Calculations on a Li vacancy (V_Li) in lithium tetrafluoroaurate (LiAuF₄) in C2/c, monoclinic with HSE06 hybrid DFT (remark: further charges may be stable) yield an acceptor ionization energy (0/-) of 0.62 eV and an E_c − ε(0/-) of 3.72 eV.
Calculations on a P atom occupying a Si lattice site (P_Si) in AgCuHgSiS₄ in I4̄, tetragonal with HSE06 hybrid DFT yield an ε(+/0) − E_v of 1.45 eV and a donor ionization energy (+/0) of 0.01 eV.
Calculations on Sr as a dilute alloying solute in WC-type zirconium monotelluride with r2SCAN meta-GGA (remark: it replaces Zr; with a chemical potential of -0.74 eV for the replaced atom) yield a solution energy relative to the elemental solute of -0.30 eV.
With r²SCAN+rVV10 with HSE06 band edges, we obtain for a Te-on-Al antisite (Te_Al) in Al₂SiTe in I4̄2d, tetragonal (in the growth that favours it most) a charge-state +2 formation energy (E_F at the VB maximum) of 2.14 eV, a charge-state +1 formation energy (E_F at the VB maximum) of 2.09 eV, a charge-state 0 formation energy (E_F at the VB maximum) of 2.41 eV and a charge-state -1 formation energy (E_F at the VB maximum) of 3.30 eV.
With HSE06 hybrid DFT, we obtain for the (100) C₈H₂₄Cl₄N₂Pb surface in Cmc2₁, orthorhombic (outermost layer H, subsurface 2 H, C and C, from the bulk band edges) a CBM depth below vacuum of 1.8 eV.
With r²SCAN+U, we obtain for a neutral O vacancy (V_O) in double perovskite strontium nickel molybdate in I4/m, tetragonal (site 8h at 0.22 0.29 0, O-rich) a change in total magnetization of 0.0 μ_B.
With r²SCAN with HSE06 band edges, we obtain for a Si atom occupying an O lattice site (Si_O) in o-hafnium oxide in Pca2₁, orthorhombic (site 4a at 0.13 0.43 0.36) (remark: further charges may be stable) an ε(0/2-) − E_v of 4.58 eV and an E_c − ε(0/2-) of 1.51 eV.
Calculations on Lu vacancy in NaLuS2 in R-3m with r²SCAN with HSE06 band edges (remark: further charges may be stable) yield a number of unpaired electrons per defect of charge +2 of 1, a number of unpaired electrons per defect of charge +1 of 0.00, a number of unpaired electrons per defect of charge -2 of 1 and a number of unpaired electrons per defect of charge -3 of 0.00.
Calculations on a Tb atom occupying a Mg lattice site (Tb_Mg) in Mg₄TeSe₃ in R3m, rhombohedral (site 3a at 0 0 0.49) with r²SCAN+rVV10 with HSE06 band edges (remark: further charges may be stable; 4f levels left out) yield an ε(+/0) − E_v of 2.04 eV and a donor ionization energy (+/0) of 0.42 eV.
With r²SCAN+rVV10, we obtain for GaGeS in R3̄m, rhombohedral a layer strain upon isolation from the bulk of 0.0 %, a stacking period per layer in the parent crystal of 10.82 Å and a min. interlayer contact length of 3.81 Å.
Calculations on the (110) surface of AgZrO(AsO4) in C2/c (ending in Ag (out of AgAs) over O, As (out of AgAs) and O, from the bulk band edges) with HSE06 hybrid DFT yield a valence band maximum below the vacuum level of 7.3 eV.
Calculations on a (100)-oriented surface of podlesnoite (BaCa₂(CO₃)₂F₂) (outermost layer half a plane of BaF₂, subsurface CaO, from the bulk band edges) with r2SCAN meta-GGA yield a CBM depth below vacuum of 0.3 eV.
With r²SCAN+rVV10 with HSE06 band edges, we obtain for Li on Cd's site in CdZnTe2 in Cm (site 2a at 0.24 0 0.91, in the growth that favours it most) a charge-state 0 formation energy (E_F at the VB maximum) of 0.77 eV and a charge-state -1 formation energy (E_F at the VB maximum) of 0.83 eV.
Calculations on S on Si's site in GeSiS4 in I-4 (in the growth that favours it most) with r²SCAN with HSE06 band edges yield a charge-state +2 formation energy (E_F at the VB maximum) of 0.58 eV, a charge-state +1 formation energy (E_F at the VB maximum) of 1.24 eV, a charge-state 0 formation energy (E_F at the VB maximum) of 2.48 eV, a charge-state -1 formation energy (E_F at the VB maximum) of 4.91 eV and a charge-state -2 formation energy (E_F at the VB maximum) of 7.38 eV.
With PBE0, we obtain for the S–H complex (S_N–Hᵢ) in boron nitride (BN) in F4̄3m, cubic (remark: S_N–H_i(+2) is lower with its parts further apart) a binding energy of the complex (S_N⁺ + Hᵢ⁺ ⇌ (S_N–Hᵢ)²⁺, energy released on pairing) of -1.22 eV.
With r2SCAN meta-GGA, we obtain for Mo as a dilute alloying solute in osbornite (titanium nitride) (remark: it replaces Ti; with a chemical potential of -2.86 eV for the replaced atom) a solution energy relative to the elemental solute of 0.36 eV.
Calculations on a Zn vacancy (V_Zn) in Mg₄ZnO₅ in C2/m, monoclinic (in the growth that favours it most) with r²SCAN with HSE06 band edges (remark: further charges may be stable) yield a formation energy (E_F = E_g/2) of 0.65 eV.
Calculations on a native O interstitial (Oᵢ) in Ba₂TiSi₂O₈ in P4bm, tetragonal (in the growth that favours it most) with r²SCAN with HSE06 band edges yield a formation energy (E_F = E_g/2) of 1.42 eV.
Calculations on niobium ditelluride (NbTe₂) in P6̄m2, hexagonal with HSE06 hybrid DFT yield a calculated monolayer bandgap E_g of 0.41 eV.
With r2SCAN meta-GGA, we obtain for the (001) Tb₃Pd₇P₄ surface in C2/m, monoclinic (outermost layer half a plane of Pd, subsurface Pd and Tb) an outward displacement of the outermost Pd atoms relative to the slab centre of -0.21 Å.
Calculations on a neutral N vacancy (V_N) in chromium nitride (CrN) in P6̄m2, hexagonal (N-rich) with r2SCAN meta-GGA yield an E_form of 1.3 eV.
With r2SCAN meta-GGA, we obtain for Na₂PdF₆ in P321, trigonal a formation energy per atom of -2.3 eV atom⁻¹.
With r²SCAN+rVV10, we obtain for the (001) Ba₁₂RhPt₅ surface in C2/m, monoclinic (outermost layer 3 Ba, subsurface 3 Pt) a vacuum work function of 2.6 eV.
With HSE06 hybrid DFT, we obtain for an I atom occupying a Se lattice site (I_Se) in SbSe₂ in C2/m, monoclinic (site 4i at 0.35 0 0.4) (remark: further charges may be stable) an ε(+/-) − E_v of 1.13 eV and an E_c − ε(+/-) of 0.08 eV.
With r²SCAN with HSE06 band edges, we obtain for a Nd atom occupying a Te lattice site (Nd_Te) in MgTe₂O₅ in Pbcn, orthorhombic (remark: further charges may be stable) a PL FWHM (300 K, electron capture, initial charge 0) of 0.68 eV.
Calculations on the (001) Rb₂UO₂Cl₄·2H₂O surface in P1̄, triclinic (outermost layer OH, subsurface ClH, from the bulk band edges) with r2SCAN meta-GGA yield a CBM depth below vacuum of 5.1 eV.
With r2SCAN meta-GGA, we obtain for a (112̄0)-oriented surface of barium hexafluoroplatinate (BaPtF₆) in R3̄m, rhombohedral (outermost layer 2 F, subsurface BaPtF₂) a γ_surf of 0.3 J m-2.
With r²SCAN+rVV10, we obtain for the (010) BaAu₂SiTe₄ surface in I222, orthorhombic (outermost layer 2 Te, subsurface BaAu₂Si, from the bulk band edges) a CBM depth below vacuum of 4.5 eV.
Calculations on the (011) surface of Li3Sr2NbN4 in Pnnm (ending in Li over Li and N) with r2SCAN meta-GGA yield an unoccupied surface-state depth (E_c − E_ss) of 0.50 eV and a mean of the two principal surface stresses (tension positive) of 0.9 N/m.
With r²SCAN+U, we obtain for a neutral O vacancy (V_O) in Fe₂BP₃O₁₂ in P6₃/m, hexagonal (site 12i at 0.16 0.73 0.58, O-rich) an E_form of 4.6 eV.
Calculations on the (0001) CdI2-type titanium dichloride surface (outermost layer Cl, subsurface Ti, from the bulk band edges) with HSE06 hybrid DFT yield a CBM depth below vacuum of 2.8 eV.
Calculations on YCuSe₂ in C2/m, monoclinic with r²SCAN with HSE06 band edges yield a p-type pinning level above the valence band edge of 0.24 eV and an n-type doping limit below the CBM of 1.12 eV.